With GW (G0W0 from PBE), we obtain for cubic AlP (-1% uniaxial strain along [111]) a theoretical smallest direct gap of 4.094 eV. Experimentally, unstrained AlP (zincblende, F-43m) has a smallest direct gap of 3.62 eV (298 K).
With PBE0@PBE, we obtain for MgSiSe3 in R-3 a theoretical smallest direct gap of 2.434 eV.
Calculations on AlB2N2P in I-4m2 (+2.4% biaxial strain in the (001) plane) with LDA yield a theoretical smallest direct gap of 1.267 eV.
Calculations on SrHgO2 in R-3m with GLLB-SC yield a theoretical smallest direct gap of 5.114 eV.
With GGA-PBE, we obtain for zinc-blende AlAs a theoretical smallest direct gap of 1.765 eV. Measurements on it find a smallest direct gap of 3.03 eV (zinc blende, 300 K).
Calculations on Cs2AgSbCl6 double perovskite (+3.6% biaxial strain in the (111) plane, other dimensions held) with HSE06@PBE yield a theoretical smallest direct gap of 3.270 eV.
With PBEsol+SOC, we obtain for AlBAs2 in P-4m2 a theoretical smallest direct gap of 0.469 eV.
Calculations on Mg2ZnO3 in I4/mmm (+2.25% biaxial strain in the (001) plane) with HSE06@PBE yield a theoretical smallest direct gap of 4.864 eV.